indium monoantimonide, Hf-on-In substitution
functional: r2SCAN+rVV10 with HSE06 band edges + a hydrogenic model with r2SCAN's band mass
remark: an unsure finite-size correction; spin-orbit coupling matters here, and is left out; less sure for a partly filled d or f shell; this method missed its lab check
(+/0) charge transition level above the VBM: 0.36 eV
(+/0) charge transition level below the CBM: 0.00 eV

cubic diindium trioxide, Os-on-In substitution, lowest-energy configuration for each charge state
functional: DD-r2SCAN
remark: not checked against measurements
(2+/+) charge transition level above the VBM: 2.55 eV
pressure coefficient of the (+2/+1) transition level relative to the valence band maximum: -10 meV/GPa
pressure coefficient of E$_{C}$ − ε(+2/+1): 46 meV/GPa

interstitial of Se within the atomic layer of free-standing single-layer InSe
functional: HSE
remark: such values missed their lab check
(2+/+) charge transition level above the VBM: -0.04 eV
(2+/+) charge transition level below the CBM: 2.30 eV
CTL (+2/+1) w.r.t. vacuum: -6.47 eV
(+/0) charge transition level above the VBM: 0.00 eV
(+/0) charge transition level below the CBM: 2.27 eV
CTL (+1/0) w.r.t. vacuum: -6.44 eV

vacancy of Sn beside a vacancy of S in free-standing monolayer 1T-SnS2
functional: r2SCAN+rVV10+SOC
remark: one charge is never the lowest in HSE06 (negative U); such values missed their lab check
(0/-) charge transition level above the VBM: 2.10 eV
(0/-) charge transition level below the CBM: -0.15 eV
CTL (0/-1) w.r.t. vacuum: -5.01 eV

carbon (space group Fd-3m, #227), Rh at a substitutional site, lowest-energy configuration for each charge state
functional: r²SCAN
(+/0) charge transition level above the VBM: 2.46 eV
pressure coefficient of the (+1/0) transition level relative to the valence band maximum: 3 meV/GPa
pressure coefficient of E$_{C}$ − ε(+1/0): 2 meV/GPa

aluminium nitride, Zr-on-Al substitution, lowest-energy configuration for each charge state
functional: DD-r2SCAN
remark: not checked against measurements
(+/0) charge transition level above the VBM: 5.12 eV
pressure coefficient of the (+1/0) transition level relative to the valence band maximum: 8 meV/GPa
pressure coefficient of E$_{C}$ − ε(+1/0): 36 meV/GPa

InGaZnO4 (space group P2/m), N on O's site next to N on O's site, with its cations ordered, in its lowest form at each charge
functional: DD-r2SCAN
remark: the spin is unsure; its two charges lie on unlike sites or axes; not checked against measurements
(2+/+) charge transition level above the VBM: 2.58 eV
pressure coefficient of the (+2/+1) transition level relative to the valence band maximum: -49 meV/GPa
pressure coefficient of E$_{C}$ − ε(+2/+1): 72 meV/GPa

ferroelectric orthorhombic hafnium(IV) oxide, Ti-on-Hf substitution paired with an O vacancy, lowest-energy configuration for each charge state
functional: DD-r2SCAN
remark: its two charges lie on unlike sites or axes; not checked against measurements
(+/-) charge transition level above the VBM: 4.67 eV
pressure coefficient of the (+1/-1) transition level relative to the valence band maximum: 1 meV/GPa
pressure coefficient of E$_{C}$ − ε(+1/-1): 10 meV/GPa